Computed values

Y8As4PSe3 [R-3m, no. 166], neutral O interstitial defect (O(i)), 32-atom cell
functional: MS-B86bl
DOS near EF (about ±0.4 eV): 0.224 states/eV per atom

WMoSe2Te2 [Cm, no. 8], 2D form, 2 layers
functional: MS2
ionization potential: 5.01 eV

In6P2As3Sb [P1, no. 1], neutral As-on-In antisite defect (AsIn) (site 6 of 6), 24-atom cell, from the pure elements
functional: r2SCAN meta-GGA
formation energy: 1.99 eV

Ti2TaRu6Al3 [P-3m1, no. 164], neutral Ti vacancy defect (VTi), 36-atom cell
functional: SCAN+rVV10
DOS near EF (about ±0.4 eV): 0.636 states/eV per atom

Li3SbNi2O6 [C2/m], (010) surface, 4.5 Å film
functional: r²SCAN+rVV10
maximum local spin moment: 1.574 μB

Ga4NP3 [Cm, no. 8], neutral Ga vacancy defect (VGa) (site 8 of 8), 32-atom cell
functional: DFT (PBEsol)
calculated largest eigenvalue gap in the neighborhood of the Fermi level: 0.361 eV
calculated ε(lowest unoccupied) − ε(highest occupied): 0.000 eV

La2AuCu2 [P4/mbm], Zn substituting for Cu, 1 in 12
functional: r²SCAN+rVV10
remark: doubtful: it includes the strain energy of another functional's geometry
substitution energy E_sub: -0.06 eV

TaMo [I4/mmm, no. 139]
functional: OFR2
DOS near EF (about ±0.4 eV): 0.673 states/eV per atom

Ti3Cu [P4/mmm]
functional: HSE06 hybrid DFT
remark: doubtful: it includes the strain energy of another functional's geometry
heat of formation: -0.03 eV atom⁻¹

SrCo2Sb2 [I4/mmm, no. 139]
functional: r2SCAN meta-GGA
volume: 21.2 A^3/atom

Cr2PdTe6, neutral Cr vacancy defect (VCr) in a sheet, 36-atom cell
functional: r²SCAN+rVV10
work function φ: 5.25 eV

YAlCO [R-3m], N substituting for C, 1 in 8
functional: HSE06 hybrid DFT
remark: doubtful: it includes the strain energy of another functional's geometry
substitution energy E_sub: -1.65 eV